Sc4InS2 in Cmcm by hybrid DFT (HSE06) → density of states within about 0.4 eV of the Fermi level 0.482 states/eV per atom